{"formula": "Ba2ZrTiSe6", "sg": "Fm-3m, No. 225", "xc": "GGA-PBEsol", "V/N [A^3/atom]": 26.3}